DFT results

crystal & space group & case & method & remark & result \\
\hline
C7H6N4O & P-1 & - & LDA & - & computed band gap 2.0 eV \\
cadmium hafnate & R-3 & - & r2SCAN & - & mean electron mass 0.43 m_e \\
CB4Cl6O & R3m & - & DD-PBE0 & - & computed smallest direct gap 6.914 eV \\
SrV10O15 & Cmce & +1% uniaxial strain along [010] & r2SCAN & doubtful & largest spin moment on one atom 1.718 μB; uniaxial stress, positive in tension 1.743 GPa \\
ordered Cd0.75Hg0.25S & Amm2 & -1.5% biaxial strain in the (010) plane & PBEsol & - & onset of strong absorption (10 per μm) 2.348 eV; reflectance at 589 nm 22.32 %; refractive index at 589 nm 2.737; extinction coefficient at 589 nm 0.358; refractive index at 193 nm 2.341; extinction coefficient at 193 nm 1.547 \\
MoPt & Pmma & -1.5% biaxial strain in the (001) plane & PET-MAD-S 1.6 (machine-learned potential) & - & volume 15 Å³/atom \\
Sc2PdAg & Fm-3m & - & PBEsol+DMFT & - & largest lasting moment of a d shell in the paramagnet 0.000 μB; largest instantaneous moment of a d shell 0.741 μB; mass enhancement of the quasiparticles 1.004 \\
Mo3VTe8 & Imm2 & - & r2SCAN+rVV10 & - & computed band gap 0.0 eV \\
EuNiSnGe2 & I4mm & - & r2SCAN & - & computed band gap 0.0 eV \\
ZrNb2Pt & Ama2 & at 6 GPa & PET-MAD-S 1.6 (machine-learned potential) & - & volume 18 Å³/atom \\
Sn3SSe3Te2 & P3m1 & - & N12-SX & - & density of states within about 0.2 eV of the Fermi level 0.135 states/eV per atom \\
Ga2AlB2P5 & R3m & - & PBEsol & - & mean electron mass 0.46 m_e \\
Ti4S2Se5Te & P3m1 & - & LDA & - & density of states within about 0.4 eV of the Fermi level 0.413 states/eV per atom \\
YNi2Ga2 & Fddd & - & r2SCAN & - & density 6.926 g/cm³; mean distance to the nearest neighbour 2.454 Å; lattice constant a 5.159 Å; lattice constant b 10.07 Å; lattice constant c 12.77 Å; mean distance from the Ga site to its 4 nearest neighbours 2.349 Å \\
Cu4Zn3 & I4/mmm & - & PBEsol & - & lowest optical phonon at the zone centre (negative if imaginary) 89.65 cm⁻¹ \\
BaMg2Hg3O6 & C2/m & - & r2SCAN & - & computed band gap 2.5 eV \\